According to RPBE//rev-vdW-DF2, the bond scission (CH₃)₂NNH₂(a) → CH₃N(CH₂)NH₂(a) + H(a) on Mo(110) with an ethylbenzene adlayer of 1.7 molecules/nm² (1.75 nm² cell, PhEt: ethylbenzene) (remark: the search may have missed a lower arrangement of the layer; the clean surface's cell may differ in width) has a transition-state energy relative to that on the clean surface, both referenced to the gas phase of 0.55 eV.
At the RPBE//rev-vdW-DF2 level, the reaction Ru(C6H6)(tmm)* → Ru(CH2C(CH)CH2)(C6H6)* + H* on Ru(0001) precovered with 7.5 CO per nm² (1.59 nm² cell, tmm: trimethylenemethane) shows a transition-state energy relative to that on the clean surface, both referenced to the gas phase of 0.88 eV.
According to rev-vdW-DF2, H$_2$_ads → 2 H_ads on Rh(211) (preadsorbed Cp, 2.2 nm⁻²) (A = 1.78 nm²) (remark: this method missed its lab check on clean surfaces' barriers; the layer rearranges into a higher form than its reference, and a lower one may exist; the clean surface's cell may differ in width) has a transition-state energy relative to that on the clean surface, both referenced to the gas phase of 0.58 eV.